Computed values

With r²SCAN, we obtain for 3C-SiC (space group F-43m) doped with 1.5×10²¹ cm⁻³ O occupying 3.12% of the C sites (periodic dopant array, charge state q = 0, cell fixed to the undoped r2SCAN lattice, local symmetry 3m) (remark: not checked against measurements; another form is close in energy, and other methods may prefer it) an average distance from O to its nearest neighbors of 2.030 Å, a min. NN distance of O of 1.916 Å, a largest distance from O to a nearest neighbor of 2.371 Å, an O off-center displacement of 0.19 Å, an average first-shell distance around the replaced atom in the undoped lattice of 1.887 Å and a mean normal strain (εxx + εyy + εzz)/3 on freeing the cell of -0.019 %.